DFT results

| Formula | Symmetry | System | Functional | Result |
|---|---|---|---|---|
| Ta2Al3C4 | P63/mmc, no. 194 | - | SevenNet-l3i5 (machine-learned potential) | E_form -0.31 eV per atom |
| HfWO5 | I4mm | - | MACE-MPA-0 (machine-learned potential) | cell volume per atom 20.0 Å^3/atom |
| NbV | Cmmm, no. 65 | -1.2% equibiaxial strain in (010) | MACE-MPA-0 (machine-learned potential) | cell volume per atom 15.8 Å^3/atom |
| natrite (disodium carbonate) | - | - | DFT (r2SCAN) | effective mass of electrons 0.61 mₑ |